Computed values

formula & system & functional & remark & optical relative permittivity parallel to a & b-axis optical permittivity & cc component of the high-frequency dielectric tensor ε∞ \\
\hline
perovskite BaZrO3 & (111) film at +2% biaxial strain, space group R-3c, pseudocubic axes a ≤ b ≤ c & DFT (LDA) & the same calculation in PBEsol on the r2SCAN+rVV10 structure missed its lab check & 4.94 & 4.94 & 4.94 \\
perovskite SrTiO3:Ba (1 Ba_Sr per 4 f.u.) & (111) film clamped to the lattice of SrRuO3, space group Pm, pseudocubic axes a ≤ b ≤ c & DFT-PBEsol & the same calculation in PBEsol on the r2SCAN+rVV10 structure missed its lab check; for one orientation of the dopants & 6.22 & 6.16 & 6.16 \\
Ruddlesden-Popper Sr3Ti2O7 with 1 La for Sr and 1 Sc for Ti in 2 formula units & lowest arrangement found, stress-free, space group P1, the ideal Ruddlesden-Popper cell's axes a ≤ b & DFT-PBEsol & the same calculation in PBEsol on the r2SCAN+rVV10 structure missed its lab check & 5.17 & 5.17 & 4.95 \\
perovskite SrHfO3 with 1 Ga for Hf and 1 F for O in 8 formula units & lowest arrangement found, stress-free, space group P1, pseudocubic axes a ≤ b ≤ c & DFT (LDA) & the same calculation in PBEsol on the r2SCAN+rVV10 structure missed its lab check & 4.38 & 4.39 & 4.30 \\
anatase cell of 8 TiO2 units with 6 of its titanium atoms replaced by hafnium & stress-free C2/m structure, one SQS configuration, indexed on the ideal anatase cell with a ≤ b & DFT (LDA) & the same calculation in PBEsol on the r2SCAN+rVV10 structure missed its lab check & 4.82 & 4.78 & 4.53 \\
TiO2:Al (rutile, 2 Al_Ti + 1 V_O in 8 f.u.) & epitaxial (110) film at a biaxial strain of -2%, most stable of the arrangements tested, Cm phase, in the ideal rutile frame with a ≤ b & DFT (LDA) & the same calculation in PBEsol on the r2SCAN+rVV10 structure missed its lab check & 5.47 & 5.47 & 6.35 \\
(110)-stacked superlattice of perovskite-structured SrTiO3 and BaTiO3 & 2 and 2 cation planes in turn, stress-free, space group Pc, pseudocubic axes a ≤ b & PBEsol on r2SCAN+rVV10 geometries & this method missed its lab check & 6.07 & 6.07 & 6.18 \\
anatase TiO2:Ga,P (1 Ga and 1 P at Ti sites, 16-formula-unit cell) & energetically preferred among sampled configurations, mechanically free, P1 structure, axes a ≤ b of the anatase parent cell & PBEsol on r2SCAN+rVV10 geometries & this method missed its lab check & 6.49 & 6.09 & 5.71 \\
RP-structured Ca4Hf3O10 & zero-stress P21/c geometry, axes as in the high-symmetry RP parent cell, a ≤ b & DFT-PBEsol & the same calculation in PBEsol on the r2SCAN+rVV10 structure missed its lab check; the Ruddlesden-Popper cell can't hold tilts that may lower it & 4.27 & 4.27 & 4.20 \\
rutile TiO2 & (110) film strained 25% of the way to the lattice of RhO2, space group Cmmm, the ideal rutile cell's axes a ≤ b & DFT (LDA) & the same calculation in PBEsol on the r2SCAN+rVV10 structure missed its lab check & 7.55 & 7.55 & 8.88 \\
a (001) superlattice of rock-salt MgO and BeO & 4 and 2 cation planes in turn, stress-free, space group Pmn21, pseudocubic axes a ≤ b & DFT-PBEsol & the same calculation in PBEsol on the r2SCAN+rVV10 structure missed its lab check; the rock-salt cell is probably only metastable & 3.23 & 3.23 & 3.25 \\
anatase TiO2 supercell of 16 formula units with 1 Y substituting for Ti and 1 F for O & minimum-energy configuration among those sampled, fully optimized, Pm symmetry, axes as in undistorted anatase, ordered a ≤ b & PBEsol on r2SCAN+rVV10 geometries & this method missed its lab check & 6.30 & 6.49 & 5.94 \\
perovskite SrHfO3:Ca (4 Ca_Sr per 8 f.u.) & single SQS realization in space group Pm, no external stress, a ≤ b ≤ c in the pseudocubic frame & PBEsol on r2SCAN+rVV10 geometries & this method missed its lab check & 4.41 & 4.44 & 4.47 \\
perovskite BaTiO3:Hf (3 Hf_Ti per 8 f.u.) & unstressed Cm phase, single quasi-random configuration, pseudocubic frame with a ≤ b ≤ c & DFT (LDA) & the same calculation in PBEsol on the r2SCAN+rVV10 structure missed its lab check & 5.53 & 5.40 & 5.40 \\
anatase-phase TiO2 & epitaxial (112) film at 0% misfit strain, I41/amd symmetry, axes referred to the undistorted anatase cell, a ≤ b & DFT-PBEsol & the same calculation in PBEsol on the r2SCAN+rVV10 structure missed its lab check & 6.86 & 6.86 & 6.28 \\
rutile TiO2 with 1 O replaced by N and 1 by F in a supercell of 8 formula units & lowest-energy arrangement identified, zero stress, space group Cm (No. 8), axes of the ideal rutile cell with a ≤ b & DFT-PBEsol & the same calculation in PBEsol on the r2SCAN+rVV10 structure missed its lab check & 7.07 & 7.07 & 8.21 \\
TiO2:Y (rutile, 2 Y_Ti + 1 V_O in 8 f.u.) & RuO2-clamped (110) epitaxial film, most stable arrangement identified, space group Cm, ideal rutile axis convention with a ≤ b & PBEsol on r2SCAN+rVV10 geometries & this method missed its lab check; the rutile cell is partly reconstructed; for one orientation of the dopants & 5.24 & 5.55 & 5.93 \\
Ruddlesden-Popper Sr3Ti2O7 supercell (2 f.u.) in which Pb replaces 4 of the Sr atoms & lowest arrangement found, stress-free, space group P-1, the ideal Ruddlesden-Popper cell's axes a ≤ b & DFT (LDA) & the same calculation in PBEsol on the r2SCAN+rVV10 structure missed its lab check; functionals give different space groups & 7.18 & 6.62 & 6.97 \\
rutile TiO2 with 1 Ge for Ti in 8 formula units & stress-free, space group C2/m, the ideal rutile cell's axes a ≤ b & PBEsol on r2SCAN+rVV10 geometries & this method missed its lab check & 6.88 & 6.88 & 8.20 \\
TiO2:B (rutile, 2 B_Ti + 1 V_O in 12 f.u.) & most stable of the configurations tested, unstressed P1 structure, axes as in ideal rutile with a ≤ b & PBEsol on r2SCAN+rVV10 geometries & this method missed its lab check; the rutile cell is partly reconstructed; the rutile cell can't hold a distortion that may lower it & 6.15 & 6.16 & 6.78 \\
(101)-oriented TiO2/HfO2 superlattice in the rutile structure & 1 then 1 cation planes per repeat, zero-stress cell, Pc (No. 7), axes as in ideal rutile & DFT (LDA) & the same calculation in PBEsol on the r2SCAN+rVV10 structure missed its lab check & 5.66 & 5.79 & 6.52 \\
anatase TiO2 supercell of 8 formula units with 1 Gd substituting for Ti and 1 F for O & minimum-energy configuration among those tried, stress σ = 0, SG Cm, ideal anatase axes a ≤ b & DFT (LDA) & the same calculation in PBEsol on the r2SCAN+rVV10 structure missed its lab check & 5.77 & 6.27 & 5.70 \\
anatase TiO2:Sc,Li (1 Sc replacing Ti, 1 interstitial Li, 8-formula-unit cell) & energetically preferred among sampled configurations, mechanically free, P1 structure, axes a ≤ b of the anatase parent cell & PBEsol on r2SCAN+rVV10 geometries & this method missed its lab check; functionals give different space groups & 6.43 & 6.34 & 5.81 \\
perovskite SrTiO3:Ba (3 Ba_Sr per 4 f.u.) & lowest arrangement found, (001) film at -2% biaxial strain, space group P4mm, pseudocubic axes a ≤ b & DFT-PBEsol & the same calculation in PBEsol on the r2SCAN+rVV10 structure missed its lab check; for one orientation of the dopants & 6.30 & 6.30 & 5.48 \\
anatase TiO2 supercell of 8 formula units with 1 Er substituting for Ti and 1 F for O & lowest arrangement found, stress-free, space group Cmm2, the ideal anatase cell's axes a ≤ b & PBEsol on r2SCAN+rVV10 geometries & this method missed its lab check & 5.78 & 6.25 & 5.66 \\
rutile TiO2 with 2 La for Ti and 1 O vacancy in 16 formula units & lowest arrangement found, stress-free, space group P1, the ideal rutile cell's axes a ≤ b & DFT-PBEsol & the same calculation in PBEsol on the r2SCAN+rVV10 structure missed its lab check; the rutile cell is partly reconstructed; the rutile cell can't hold a distortion that may lower it & 5.99 & 6.00 & 6.80 \\
Ruddlesden-Popper Ca4Sn3O10 & stress-free, space group P21/c, the ideal Ruddlesden-Popper cell's axes a ≤ b & DFT (LDA) & the same calculation in PBEsol on the r2SCAN+rVV10 structure missed its lab check; the Ruddlesden-Popper cell can't hold tilts that may lower it & 4.14 & 4.14 & 4.08 \\
perovskite SrTiO3 with 1 Hf for Ti in 4 formula units & (111) film at -2% biaxial strain, space group P1, pseudocubic axes a ≤ b ≤ c & DFT-PBEsol & the same calculation in PBEsol on the r2SCAN+rVV10 structure missed its lab check; for one orientation of the dopants & 5.68 & 5.71 & 5.58 \\
perovskite SrTiO3 with 1 Sr replaced by La and 1 Ti by Al in a supercell of 4 formula units & most stable configuration found, (001)-oriented film, -2% epitaxial strain, P2 symmetry, pseudocubic a ≤ b & DFT-PBEsol & the same calculation in PBEsol on the r2SCAN+rVV10 structure missed its lab check; for one orientation of the dopants & 5.66 & 5.79 & 5.66 \\
Ruddlesden-Popper Sr3Ti2O7 with 2 La for Sr and 2 Sc for Ti in 2 formula units & lowest arrangement found, stress-free, space group P-1, the ideal Ruddlesden-Popper cell's axes a ≤ b & DFT (LDA) & the same calculation in PBEsol on the r2SCAN+rVV10 structure missed its lab check & 4.98 & 5.04 & 4.97 \\
rutile TiO2 & (111) film strained 50% of the way to the lattice of MoO2, space group C2/c, the ideal rutile cell's axes a ≤ b & PBEsol on r2SCAN+rVV10 geometries & this method missed its lab check & 6.87 & 6.87 & 8.55 \\
anatase cell of 8 TiO2 units with 1 of its titanium atoms replaced by zirconium & epitaxial (001) film at 0% misfit strain, P-42m symmetry, axes referred to the undistorted anatase cell, a ≤ b & DFT-PBEsol & the same calculation in PBEsol on the r2SCAN+rVV10 structure missed its lab check & 6.55 & 6.55 & 5.94 \\